## Ba₃Al₅ in #194, V_{Al}⁰ defect (10-fold site), supercell of 32 atoms, under aluminum-rich conditions
r²SCAN results
E_form: 1.7 eV

## Cd₂GeSe₄ in #42
HSE06 results
energy at which optical absorption first reaches 10 per micrometre: 3.170 eV
589 nm reflectivity: 20.74 %
n(589 nm): 2.673
extinction coefficient κ (λ = 589 nm): 0.000
n(193 nm): 1.982
extinction coefficient κ (λ = 193 nm): 1.756